Simulation summary

ωB97X-D3(BJ) predicts that the transition state of the gas-phase reaction Ru(EtCp)2 + SiH(NH2)3 → RuH(EtCp) + Si(NH2)3(cyclo[C(CH2CH3)CHCHCHCH]) (singlet path; second reactant: a molecular model of a hydride on nitride; surface modeled: silicon nitride) (remark: another of the model's groups binds in the highest saddle, which may lie too low) has a Ru-C distance (breaking bond) of 2.31 Å, a Ru-C Mayer bond order (breaking bond) of 0.73, a Si-H distance (breaking bond) of 1.66 Å, a Si-H Mayer bond order (breaking bond) of 0.51, a Ru-H distance (forming bond) of 1.71 Å and a Ru-H Mayer bond order (forming bond) of 0.42.
ωB97X-D3(BJ) gives the transition state of the gas-phase ligand exchange Ru(CH3)Cp(CO)2 + AlH3 → RuHCp(CO)2 + AlH2(CH3) (singlet PES) a Ru-C distance (breaking bond) of 2.78 Å, a Ru-C Mayer bond order (breaking bond) of 0.25, a Al-H distance (breaking bond) of 1.64 Å, a Al-H Mayer bond order (breaking bond) of 0.65, a Ru-H distance (forming bond) of 2.38 Å and a Ru-H Mayer bond order (forming bond) of 0.21.
ωB97X-D3(BJ) gives the gas-phase ligand exchange Ru(CH3)Cp(CO)2 + AlH3 → RuH(CH3)(CO)2 + AlH2Cp a Ru-C distance (reacting bond in the first reactant) of 2.25 Å, a Ru-C Mayer bond order (reacting bond in the first reactant) of 1.84, a Hirshfeld charge on the Ru in the first reactant of 0.33 e, a Al-H distance (reacting bond in the second reactant) of 1.59 Å, a Al-H Mayer bond order (reacting bond in the second reactant) of 0.95 and a Hirshfeld charge on the Al in the second reactant of 0.49 e.
ωB97X-D3(BJ) predicts that the gas-phase protolysis Ru(C2H5)Cp(CO)2 + HN(CH3)2 → Ru(N(CH3)2)Cp(CO)2 + C2H6 has a Ru-C distance (reacting bond in the first reactant) of 2.13 Å, a Ru-C Mayer bond order (reacting bond in the first reactant) of 0.91, a Hirshfeld charge on the Ru in the first reactant of 0.33 e, a H-N distance (reacting bond in the second reactant) of 1.01 Å and a H-N Mayer bond order (reacting bond in the second reactant) of 0.98.
ωB97X-D3(BJ) gives the transition state of the gas-phase ligand exchange Ru(C2H5)Cp(CO)2 + Al(CH3)2Cl → RuCpCl(CO)2 + Al(C2H5)(CH3)2 (singlet PES) a Ru-C distance (breaking bond) of 3.00 Å, a Ru-C Mayer bond order (breaking bond) of 0.16, a Al-Cl distance (breaking bond) of 2.27 Å, a Al-Cl Mayer bond order (breaking bond) of 0.69, a Ru-Cl distance (forming bond) of 3.00 Å and a Ru-Cl Mayer bond order (forming bond) of 0.27.
ωB97X-D3(BJ) predicts that the transition state of the gas-phase reaction RuCp2 + Si(OH)4 → Ru(OSi(OH)3)Cp + CpH (singlet path; second reactant: a molecular model of a silanol, in a model with no Si-H; surface modeled: silica) has a Ru-C distance (breaking bond) of 2.19 Å, a Ru-C Mayer bond order (breaking bond) of 1.30, a H-O distance (breaking bond) of 1.29 Å, a H-O Mayer bond order (breaking bond) of 0.31, a Ru-O distance (forming bond) of 2.12 Å and a Ru-O Mayer bond order (forming bond) of 0.36.
PBE0-D3(BJ) gives gaseous Ru(hfac)2(CO)2 (hfac: hexafluoroacetylacetonate) a Ru-C distance (centre to ligand) of 1.873 Å, a shortest Ru-O distance (centre to ligand) of 2.042 Å, a longest Ru-O distance (centre to ligand) of 2.065 Å, an intrinsic atomic orbital charge on the central Ru of 0.90 e and a Bader charge on the central Ru of 1.38 e.
ωB97X-D3(BJ) gives gaseous RuMeF2⁻ (triplet, anion of: difluoro(methyl)ruthenium) a Ru-C distance of 2.022 Å, a Ru-F distance (center to ligand) of 1.940 Å, a smallest C-Ru-F angle of 94 degrees, a largest C-Ru-F angle of 99 degrees and a F-Ru-F angle of 167 degrees.
ωB97X-D3(BJ) gives the gas-phase reaction Ru(C2H5)Cp(CO)2 + HOSiH2OSiH2OH → Ru(OSiH2OSiH2OH)Cp(CO)2 + C2H6 (second reactant: a molecular model of a pair of neighbouring silanols; surface modeled: silica) a Ru-C distance (reacting bond in the first reactant) of 2.13 Å, a Ru-C Mayer bond order (reacting bond in the first reactant) of 0.91, a Hirshfeld charge on the Ru in the first reactant of 0.33 e, a H-O distance (reacting bond in the second reactant) of 0.97 Å and a H-O Mayer bond order (reacting bond in the second reactant) of 0.93.
ωB97X-D3(BJ) gives the transition state of the gas-phase silylation Ru(C2H5)Cp(CO)2 + Si2H6 → Ru(SiH3)Cp(CO)2 + SiH3CH2CH3 (singlet path) a Ru-C distance (breaking bond) of 2.26 Å, a Ru-C Mayer bond order (breaking bond) of 0.56, a Si-Si distance (breaking bond) of 2.69 Å, a Si-Si Mayer bond order (breaking bond) of 0.38, a Ru-Si distance (forming bond) of 2.45 Å and a Ru-Si Mayer bond order (forming bond) of 0.67.
ωB97X-D3(BJ) gives the gas-phase ligand exchange Ru(EtCp)2 + AlCl3 → Ru(EtCp)Cl + Al(EtCp)Cl2 a Ru-C distance (reacting bond in the first reactant) of 2.16 Å, a Ru-C Mayer bond order (reacting bond in the first reactant) of 2.42, a Hirshfeld charge on the Ru in the first reactant of 0.30 e, a Al-Cl distance (reacting bond in the second reactant) of 2.07 Å, a Al-Cl Mayer bond order (reacting bond in the second reactant) of 1.27 and a Hirshfeld charge on the Al in the second reactant of 0.54 e.
ωB97X-D3(BJ) predicts that the gas-phase protolysis Ru(C2H5)Cp(CO)2 + HI → RuCpI(CO)2 + C2H6 has a Ru-C distance (reacting bond in the first reactant) of 2.13 Å, a Ru-C Mayer bond order (reacting bond in the first reactant) of 0.91, a Hirshfeld charge on the Ru in the first reactant of 0.33 e, a H-I distance (reacting bond in the second reactant) of 1.61 Å and a H-I Mayer bond order (reacting bond in the second reactant) of 0.99.
ωB97X-D3(BJ) predicts that the transition state of the gas-phase protolysis Ru(EtCp)(dmpd) + CH3OH → Ru(CH3O)(dmpd) + EtCpH (singlet path; EtCpH: 1-ethylcyclopentadiene, dmpd: 2,4-dimethylpentadienyl) has a Ru-C distance (breaking bond) of 2.25 Å, a Ru-C Mayer bond order (breaking bond) of 1.18, a H-O distance (breaking bond) of 1.29 Å, a H-O Mayer bond order (breaking bond) of 0.34, a Ru-O distance (forming bond) of 2.04 Å and a Ru-O Mayer bond order (forming bond) of 0.43.
ωB97X-D3(BJ) gives the gas-phase reaction Ru(C2H5)Cp(CO)2 + C6H5OH → Ru(OC6H5)(C2H5)(CO)2 + CpH (second reactant: a molecular model of a phenolic hydroxyl; surface modeled: an oxidised carbon mask, or a resist) a Ru-C distance (reacting bond in the first reactant) of 2.25 Å, a Ru-C Mayer bond order (reacting bond in the first reactant) of 1.82, a Hirshfeld charge on the Ru in the first reactant of 0.33 e, a H-O distance (reacting bond in the second reactant) of 0.96 Å and a H-O Mayer bond order (reacting bond in the second reactant) of 0.96.
ωB97X-D3(BJ) predicts that the transition state of the gas-phase reaction RuCp2 + SiH(OSiH3)3 → RuHCp + Si(OSiH3)3(cyclo[CHCHCHCHCH]) (singlet path, step 2 of 2; second reactant: a molecular model of a hydride; surface modeled: silica) has a Ru-C distance (bond that the reaction breaks) of 2.14 Å, a Ru-C Mayer bond order (bond that the reaction breaks) of 1.63, a Si-H distance (bond that the reaction breaks) of 1.71 Å, a Si-H Mayer bond order (bond that the reaction breaks) of 0.41, a Ru-H distance (bond that the reaction forms) of 1.66 Å and a Ru-H Mayer bond order (bond that the reaction forms) of 0.51.
ωB97X-D3(BJ) predicts that the reactant complex of the gas-phase reaction RuCp2 + Si(OH)4 → Ru(OSi(OH)3)Cp + CpH (singlet; second reactant: a molecular model of a silanol, in a model with no Si-H; surface modeled: silica) has a Ru-C distance (bond that the reaction breaks) of 2.16 Å, a Ru-C Mayer bond order (bond that the reaction breaks) of 2.49, a H-O distance (bond that the reaction breaks) of 0.97 Å, a H-O Mayer bond order (bond that the reaction breaks) of 0.88, a Ru-O distance (bond that the reaction forms) of 3.61 Å and a Ru-O Mayer bond order (bond that the reaction forms) of 0.00.
ωB97X-D3(BJ) predicts that the product complex of the gas-phase protolysis RuCp2 + HI → RuCpI + CpH (multiplicity: singlet) has a Ru-C distance (bond that the reaction breaks) of 2.13 Å, a Ru-C Mayer bond order (bond that the reaction breaks) of 2.38, a H-I distance (bond that the reaction breaks) of 2.69 Å, a H-I Mayer bond order (bond that the reaction breaks) of 0.00, a Ru-I distance (bond that the reaction forms) of 2.70 Å and a Ru-I Mayer bond order (bond that the reaction forms) of 0.78.
ωB97X-D3(BJ) predicts that the transition state of the gas-phase ligand exchange Ru(C2H5)Cp(CO)2 + AlCl3 → RuCpCl(CO)2 + Al(C2H5)Cl2 (singlet path) has a Ru-C distance (breaking bond) of 3.19 Å, a Ru-C Mayer bond order (breaking bond) of 0.07, a Al-Cl distance (breaking bond) of 2.21 Å, a Al-Cl Mayer bond order (breaking bond) of 0.80, a Ru-Cl distance (forming bond) of 3.09 Å and a Ru-Cl Mayer bond order (forming bond) of 0.22.
ωB97X-D3(BJ) gives the product complex of the gas-phase protolysis Ru(dmpd)2 + HCl → Ru(dmpd)Cl + Hdmpd (singlet; Hdmpd: 2,4-dimethyl-1,3-pentadiene, dmpd: 2,4-dimethylpentadienyl) a Ru-C distance (bond that the reaction breaks) of 2.16 Å, a Ru-C Mayer bond order (bond that the reaction breaks) of 2.24, a H-Cl distance (bond that the reaction breaks) of 2.58 Å, a H-Cl Mayer bond order (bond that the reaction breaks) of 0.00, a Ru-Cl distance (bond that the reaction forms) of 2.40 Å and a Ru-Cl Mayer bond order (bond that the reaction forms) of 0.86.
ωB97X-D3(BJ) predicts that the transition state of the gas-phase reaction Ru(C2H5)Cp(CO)2 + cyclo[NHSiH2NHSiH2] → Ru(cyclo[NSiH2NHSiH2])Cp(CO)2 + C2H6 (singlet path; second reactant: a molecular model of a silazane ring of two Si; surface modeled: silicon nitride) has a Ru-C distance (breaking bond) of 2.29 Å, a Ru-C Mayer bond order (breaking bond) of 0.58, a H-N distance (breaking bond) of 1.43 Å, a H-N Mayer bond order (breaking bond) of 0.23, a Ru-N distance (forming bond) of 2.11 Å and a Ru-N Mayer bond order (forming bond) of 0.39.